Simulation summary

At the r2SCAN+rVV10 shifted to the HSE06 gap level, orthorhombic CaY2Se4 [Pnma] shows a theoretical blueshift of the absorption onset from the bandgap of 0.80 eV, a direct absorption edge (α = 10 μm⁻¹) of 3.40 eV, an absorption coefficient at 589 nm from direct transitions of 0.018 per μm and a theoretical maximum power conversion efficiency of a 0.5 μm thick solar cell from direct absorption of 7.4 %.
At the r2SCAN+U shifted to the HSE06 gap level, monoclinic Mn4(PO4)3 [Cc] shows a theoretical blueshift of the absorption onset from the bandgap of 0.24 eV, a direct absorption edge (α = 10 μm⁻¹) of 2.07 eV, an absorption coefficient at 589 nm from direct transitions of 15 per μm and a theoretical maximum power conversion efficiency of a 0.5 μm thick solar cell from direct absorption of 21.9 %.
According to r2SCAN shifted to the HSE06 gap, tetragonal Cu2InAlS4 [I-42m] has a theoretical blueshift of the absorption onset from the bandgap of 0.04 eV, a direct absorption edge (α = 10 μm⁻¹) of 3.02 eV, an absorption coefficient at 589 nm from direct transitions of 3.1 per μm and a theoretical maximum power conversion efficiency of a 0.5 μm thick solar cell from direct absorption of 25.3 %.
At the r2SCAN shifted to the HSE06 gap level, trigonal DyHoCF2 [P3m1] (remark: 4f levels left out) shows a theoretical blueshift of the absorption onset from the bandgap of 0.19 eV, a direct absorption edge (α = 10 μm⁻¹) of 2.23 eV, an absorption coefficient at 589 nm from direct transitions of 4.1 per μm and a theoretical maximum power conversion efficiency of a 0.5 μm thick solar cell from direct absorption of 18.6 %.
According to r2SCAN shifted to the HSE06 gap+SOC, Cs2PbAt2Cl2 [I4/mmm] has a theoretical blueshift of the absorption onset from the bandgap of 0.00 eV, a direct absorption edge (α = 10 μm⁻¹) of 2.83 eV, an absorption coefficient at 589 nm from direct transitions of 3.0 per μm and a theoretical maximum power conversion efficiency of a 0.5 μm thick solar cell from direct absorption of 24.4 %.
At the r2SCAN+rVV10 shifted to the HSE06 gap level, rhombohedral TlDyTe2 [R-3m] (remark: 4f levels left out) shows a theoretical blueshift of the absorption onset from the bandgap of 1.50 eV, a direct absorption edge (α = 10 μm⁻¹) of 2.95 eV, an absorption coefficient at 589 nm from direct transitions of 0.018 per μm and a theoretical maximum power conversion efficiency of a 0.5 μm thick solar cell from direct absorption of 4.2 %.
According to r2SCAN+rVV10 shifted to the HSE06 gap, tetragonal HgInAlSe4 [I-4] has a theoretical blueshift of the absorption onset from the bandgap of 0.04 eV, a direct absorption edge (α = 10 μm⁻¹) of 2.87 eV, an absorption coefficient at 589 nm from direct transitions of 2.7 per μm and a theoretical maximum power conversion efficiency of a 0.5 μm thick solar cell from direct absorption of 23.9 %.
According to r2SCAN+rVV10 shifted to the HSE06 gap, monoclinic Tl2IrI2Br4 [C2/m] has a theoretical blueshift of the absorption onset from the bandgap of 0.12 eV, a direct absorption edge (α = 10 μm⁻¹) of 0.98 eV, an absorption coefficient at 589 nm from direct transitions of 8.2 per μm and a theoretical maximum power conversion efficiency of a 0.5 μm thick solar cell from direct absorption of 23.8 %.
At the r2SCAN+rVV10 shifted to the HSE06 gap level, Sc2In3PuTe6 [C2/m] shows a theoretical blueshift of the absorption onset from the bandgap of 0.17 eV, a direct absorption edge (α = 10 μm⁻¹) of 0.60 eV, an absorption coefficient at 589 nm from direct transitions of 25 per μm and a theoretical maximum power conversion efficiency of a 0.5 μm thick solar cell from direct absorption of 5.8 %.
At the r2SCAN+rVV10 shifted to the HSE06 gap level, orthorhombic BaMg2As2 [Pnma] shows a theoretical blueshift of the absorption onset from the bandgap of 0.53 eV, a direct absorption edge (α = 10 μm⁻¹) of 2.75 eV, an absorption coefficient at 589 nm from direct transitions of 0.51 per μm and a theoretical maximum power conversion efficiency of a 0.5 μm thick solar cell from direct absorption of 14.9 %.
According to r2SCAN shifted to the HSE06 gap, rhombohedral K3Tl3SnO8 [R-3m] has a theoretical blueshift of the absorption onset from the bandgap of 0.75 eV, a direct absorption edge (α = 10 μm⁻¹) of 3.61 eV, an absorption coefficient at 589 nm from direct transitions of 0.00 per μm and a theoretical maximum power conversion efficiency of a 0.5 μm thick solar cell from direct absorption of 4.9 %.
According to r2SCAN shifted to the HSE06 gap+SOC, tetragonal LiLaBiH [P4/nmm] has a theoretical blueshift of the absorption onset from the bandgap of 0.48 eV, a direct absorption edge (α = 10 μm⁻¹) of 1.08 eV, an absorption coefficient at 589 nm from direct transitions of 41 per μm and a theoretical maximum power conversion efficiency of a 0.5 μm thick solar cell from direct absorption of 0.8 %.